DFT results

LiY3MgAs4 [R3m, #160], (11-20) facet / r²SCAN+rVV10 / γ_surf 1.38 J/m²
GdTaO3 [Amm2, #38], (010) facet / r2SCAN / γ_surf 1.71 J/m²
K5CuO2(O2) [Cccm, #66], (111) facet / r²SCAN+U (remark: perhaps lowered by a distortion) / γ_surf 0.43 J/m²
XA-type Fe2CoSi, (111) facet / r2SCAN / γ_surf 2.56 J/m²
goethite (iron oxyhydroxide) [Pnma, #62], (100) facet / r²SCAN+rVV10 / γ_surf 0.82 J/m²; vs experiment: FeO(OH) (lepidocrocite (γ), Cmcm): mean surface energy 0.62 J/m² (surface enthalpy, unhydrated surface)
ruthenium tetraphosphide [P21/c, #14], (121) facet / r2SCAN / γ_surf 1.17 J/m²
TaReB [Ima2, #46], (112) facet / r2SCAN / γ_surf 3.01 J/m²
Zn7(CN2)6(OH)F [Cm, #8], (100) facet / r²SCAN+rVV10 / γ_surf 0.66 J/m²
BaCuAuO4 [C2/m], (10-1) surface / r²SCAN+rVV10 / γ_surf 0.48 J/m²
AcIn3 [P63/mmc, #194], (10-12) facet / r²SCAN+rVV10 / γ_surf 0.98 J/m²
Sc2Ti2ReIn [P4/mmm], (103) surface / PBEsol / γ_surf 1.69 J/m²
wurtzite beryllium telluride, (11-20) facet / r²SCAN+rVV10 / γ_surf 0.54 J/m²
HgBeTe2 [I-42d, #122], (102) facet / r²SCAN+rVV10 / γ_surf 0.39 J/m²
Ag3SnGe3SiP6 [Cm, #8], (031) facet / r²SCAN+rVV10 / γ_surf 1.02 J/m²
AlGe2Si2As [P3m1, #156], (10-11) facet / r2SCAN (remark: may be polar) / γ_surf 1.29 J/m²
Ta3Tc [P4/mmm, #123], (110) facet / r2SCAN / γ_surf 2.98 J/m²
ZrTc2Zn [Fm-3m], (100) surface / r²SCAN+rVV10 / γ_surf 1.82 J/m²
TiW [Fd-3m, #227], (221) facet / PBEsol / γ_surf 2.71 J/m²
Zr8Ta3SbO26 [Pnc2, #30], (001) facet / PBEsol (remark: may be polar) / γ_surf 1.67 J/m²
Si12C13P [I-4, #82], (301) facet / r2SCAN / γ_surf 3.17 J/m²
Ta3Os [P4/mmm, #123], (102) facet / PBEsol / γ_surf 2.91 J/m²
Cs3In2BiAs2 [Cmce, #64], (001) facet / r²SCAN+rVV10 / γ_surf 0.18 J/m²
BaSn(BO3)2 [R-3, #148], (01-12) facet / r2SCAN / γ_surf 0.83 J/m²
GeSi4C5 [I-4, #82], (312) facet / r2SCAN (remark: may be polar) / γ_surf 3.11 J/m²